Li<sub>2</sub>V<sub>6</sub>O<sub>13</sub> (C2/m) by r2SCAN => calculated energy gap 0.00 eV
ZrTiAg (I4mm) by r2SCAN => volumetric mass density 7.14 g/cm³, energy relative to competing phases 30 meV per atom, cohesive energy (E<sub>coh</sub>) 4.47 eV/atom, density of states at the Fermi level 0.50 per eV per atom
Ta<sub>5</sub>W<sub>4</sub> (I4/mmm), face: (1 1 0) by r2SCAN => surface energy of the most stable (110) termination 2.63 J m-2, electron work function ϕ of the (110) facet in its energetically favoured termination 4.93 eV
Ho<sub>2</sub>CF<sub>2</sub> (P-3m1) by r2SCAN+rVV10 => average volume per atom 14.1 Å³/atom
Fe3Al2 (R-3m) by r2SCAN => ΔE<sub>f</sub> -0.10 eV/atom
(110)-oriented VSiO<sub>3</sub> surface (C2/c) by PET-MAD => ΔE<sub>ads</sub> of undissociated N<sub>2</sub> (relaxed and computed with an ML potential) -2.46 eV
(301)-oriented Pt<sub>8</sub>In surface (I4/mmm) by the study of adsorption in HSE06+D4 (starting from r2SCAN's structures) => HSE06+D4 adsorption energy of hydrogen -0.76 eV, energy of adsorption of CO from the D4-corrected HSE06 hybrid functional -2.11 eV, HSE06-D4 adsorption energy of H relative to that of CO 1.35 eV
Al(SH)S (Cmc2<sub>1</sub>) by the study of doping limits (r2SCAN+rVV10, against HSE06's band edges) => n-type doping limit below the conduction band minimum 0.98 eV, p-type doping limit above the VBM 0.08 eV
tetrasulphur dinitride (P4<sub>2</sub>nm) by r2SCAN+rVV10 => shear modulus G 9 GPa, Young modulus 23 GPa
Sr12Co6GeSi11O42 (P1) by r2SCAN+U => average volume per atom 14.0 Å³/atom
Ag16TiGe7O24 (P1) by HSE06 => ΔE<sub>f</sub> -0.97 eV/atom
spinel magnesium scandium selenide (Fd-3m) by r2SCAN+rVV10 => smallest splitting between the lowest and next conduction bands near the conduction band minimum 0.19 eV, electron effective mass in the lightest direction 0.57 m_0, effective electron mass m<sub>n</sub>* in the direction of largest mass 0.57 m_0, abs(E<sub>c</sub>↑ − E<sub>c</sub>↓) 0.00 eV, interband spacing to the next-higher band at the electron band edge 0.21 eV, smallest energy separation to the next band among states near the valence band maximum 0.00 eV